B2GP-PLYP-D3(BJ)//ωB97X-D3(BJ) predicts that the gas-phase dissociative ionization e⁻ + SiHFBrI → SiHFBr + I⁺ + 2 e⁻ (remark: not checked against measurements) has a thermochemical threshold energy at 0 K of 13.45 eV. ωB97M-V//ωB97X-D3(BJ) predicts that the gas-phase dissociative ionization e⁻ + SnMe(NMe2)2 → SnMe(NMe2) + NMe2⁺ + 2 e⁻ (remark: not checked against measurements; a ground state's spin is unsure; the ion is taken intact, though it has a lower isomer) has a thermochemical threshold energy at 0 K of 9.83 eV. PBE0-D3(BJ)//ωB97X-D3(BJ) predicts that the gas-phase dissociative electron attachment e⁻ + In(NH3) → In⁻ + NH3 (remark: not checked against measurements; an atom's spin-orbit lowering may be too small) has a thermochemical threshold energy at 0 K of -0.07 eV. r2SCAN-D4//ωB97X-D3(BJ) predicts that the gas-phase dissociative ionization e⁻ + Ta(O)Me → TaO + CH3⁺ + 2 e⁻ (remark: not checked against measurements) has a thermochemical threshold energy at 0 K of 12.88 eV. r2SCAN-D4//ωB97X-D3(BJ) gives the gas-phase ion-pair formation e⁻ + SiMe3Br → SiMe2Br⁺ + CH3⁻ + e⁻ (remark: not checked against measurements) a thermochemical threshold energy at 0 K of 10.50 eV. B2GP-PLYP-D3(BJ)//ωB97X-D3(BJ) predicts that the gas-phase ion-pair formation e⁻ + LaEtCl2 → LaEtCl⁺ + Cl⁻ + e⁻ (remark: not checked against measurements) has a thermochemical threshold energy at 0 K of 7.15 eV. CCSD(T)//ωB97X-D3(BJ) gives the gas-phase dissociative electron attachment e⁻ + TiCl(OH)3 → Ti(OH)3 + Cl⁻ (remark: not checked against measurements; some of this molecule's thresholds have a large triples correction) a thermochemical threshold energy at 0 K of 0.72 eV. CCSD(T)//ωB97X-D3(BJ) gives the gas-phase dissociative electron attachment e⁻ + MnMe(CO) → MnMe⁻ + CO (remark: not checked against measurements; spin-contaminated; a structure keeps a stray imaginary mode) a thermochemical threshold energy at 0 K of -0.36 eV. r2SCAN-D4//ωB97X-D3(BJ) predicts that the gas-phase dissociative ionization e⁻ + AlH(NH2) → Al(NH2) + H⁺ + 2 e⁻ (remark: not checked against measurements) has a thermochemical threshold energy at 0 K of 15.60 eV. CCSD(T)//ωB97X-D3(BJ) gives the gas-phase dissociative electron attachment e⁻ + AlMe3(OH2) → AlMe2(OH2)⁻ (as loosely held pieces) + CH3 (remark: not checked against measurements) a thermochemical threshold energy at 0 K of 2.81 eV. B2GP-PLYP-D3(BJ)//ωB97X-D3(BJ) predicts that the gas-phase dissociative ionization e⁻ + TiCp(OH)3 → TiCp(OH)2 + OH⁺ + 2 e⁻ (remark: not checked against measurements) has a thermochemical threshold energy at 0 K of 17.04 eV. r2SCAN-D4//ωB97X-D3(BJ) gives the gas-phase dissociative ionization e⁻ + GaMe(nPr) → Ga(nPr)⁺ + CH3 + 2 e⁻ (remark: not checked against measurements) a thermochemical threshold energy at 0 K of 8.63 eV. B2GP-PLYP-D3(BJ)//ωB97X-D3(BJ) gives the gas-phase dissociative electron attachment e⁻ + AsO2 → AsO + O⁻ (remark: not checked against measurements) a thermochemical threshold energy at 0 K of 2.19 eV. CCSD(T)//ωB97X-D3(BJ) gives the process CHFI₂(g) + e⁻ → CFI₂(g) + H⁺(g) + 2e⁻ a thermochemical threshold energy at 0 K of 17.61 eV. PBE0-D3(BJ)//ωB97X-D3(BJ) predicts that the gas-phase dissociative electron attachment e⁻ + GeCl2(PH3) → GeCl2⁻ + PH3 (remark: not checked against measurements) has a thermochemical threshold energy at 0 K of -1.00 eV. CCSD(T)//ωB97X-D3(BJ) predicts that the gas-phase dissociative ionization e⁻ + GeH2MeCl → GeH2Me + Cl⁺ + 2 e⁻ (remark: not checked against measurements) has a thermochemical threshold energy at 0 K of 17.14 eV. r2SCAN-D4//ωB97X-D3(BJ) gives the gas-phase dissociative electron attachment e⁻ + CF3COMe → CF3 + CH3CO⁻ (parent molecule: 1,1,1-trifluoroacetone) (remark: not checked against measurements) a thermochemical threshold energy at 0 K of 3.05 eV. B2GP-PLYP-D3(BJ)//ωB97X-D3(BJ) predicts that the gas-phase dissociative electron attachment e⁻ + SiF2(NMe2) → SiF2⁻ + NMe2 (remark: not checked against measurements) has a thermochemical threshold energy at 0 K of 1.84 eV. PBE0-D3(BJ)//ωB97X-D3(BJ) predicts that the gas-phase ion-pair formation e⁻ + RhOI → RhI⁺ + O⁻ + e⁻ (remark: not checked against measurements; includes a large, rough spin-orbit shift; a ground state's spin is unsure) has a thermochemical threshold energy at 0 K of 10.49 eV. ωB97M-V//ωB97X-D3(BJ) predicts that the polar dissociation of an isolated IrOF molecule to IrF⁺ and O⁻ by electron impact (remark: not checked against measurements; unsure, as CCSD(T) disagrees; includes a large, rough spin-orbit shift) has a thermochemical threshold energy at 0 K of 13.37 eV. ωB97M-V//ωB97X-D3(BJ) predicts that the gas-phase dissociative ionization e⁻ + ZrCl(OMe)3 → Zr(OMe)3 + Cl⁺ + 2 e⁻ (remark: not checked against measurements) has a thermochemical threshold energy at 0 K of 18.18 eV. ωB97M-V//ωB97X-D3(BJ) predicts that the gas-phase dissociative electron attachment e⁻ + TiF3(NMe2) → TiF2(NMe2)⁻ + F (remark: not checked against measurements; a ground state's spin is unsure) has a thermochemical threshold energy at 0 K of 5.21 eV. ωB97M-V//ωB97X-D3(BJ) gives the GeFBr⁻ + F dissociation channel of electron attachment to an isolated GeF₂Br molecule (remark: not checked against measurements) a thermochemical threshold energy at 0 K of 1.84 eV. ωB97M-V//ωB97X-D3(BJ) gives the MoO₂Cl⁻ + F dissociation channel of electron attachment to an isolated MoO₂FCl molecule (remark: not checked against measurements; a ground state's spin is unsure) a thermochemical threshold energy at 0 K of 2.91 eV.